RPBE//rev-vdW-DF2 run on surface decomposition of SiH4* to SiH3* + H* on the Si termination of NiSi2(111) (remark: not checked against measurements) finished: reaction energy (each species adsorbed separately) = -0.60 eV
r2SCAN run on amorphous 4:2:3 indium-gallium-zinc oxide, In atom (bonded to 5 O at 2.01 to 2.33 Å), non-defective cell, melt-quench realization 1 (remark: such values missed their lab check, which had only other elements; a learned potential made the glass; the sign means little, as η is near 1) finished: quadrupole coupling C_Q of ¹¹⁵In = -275 MHz, field-gradient asymmetry η = 0.98
ωB97M-V//ωB97X-D3(BJ) run on gas-phase dissociation SnH2(NCMe)⁻ (in loosely held pieces) → SnH(NCMe)⁻ (as loosely held pieces) + H, NCMe: acetonitrile (remark: not checked against measurements) finished: dissociation energy at 0 K = 2.68 eV
rev-vdW-DF2 run on bare α-Al2O3(0001), band of the antisymmetric C-H stretch of CH3 bonded to Si (the higher in wavenumber of 2 such; 3 modes per cell) at the reacting site after the step SiMe3(NMe2) → SiMe3* + NMe2*, 1.4 nm² cell (remark: such values missed their lab check in r2SCAN+rVV10; the product may have lower forms) finished: harmonic wavenumber (intensity-weighted mean) = 3066 cm-1